First-principles data

When Li1 S2 Y1 in R-3m is calculated with PET-OMAD-S (machine-learned potential), the atomic volume is 19.6 Å³/atom.
When Bi1 Ca3 H3 Sb2 Zn3 in R3 is calculated with MS0, the atomic volume is 20.0 Å³/atom.